Calculated properties

With DFT-HSE06, we obtain for ZnInAlGeSb4 in I-4 a ΔE_f of -0.15 eV per atom.
Calculations on GdB3O6 in P-6c2 with DFT-r2SCAN (remark: without LO-TO splitting) yield a top zone-centre optical mode of 1533 cm-1.
With DFT-HSE06, we obtain for LiGaSb4 in F222 a computed E_g (direct) of 1.01 eV.
Calculations on CuAu-ordered CuAlSe2 (carriers: electrons) with a model fitted to full electron-phonon transport (PBEsol, on bands fitted to HSE06's, with spin-orbit coupling) yield an optimized power factor S²σ for electron doping (directional mean, model calibrated on full matrix elements) of 9.9 μW/(cm K²).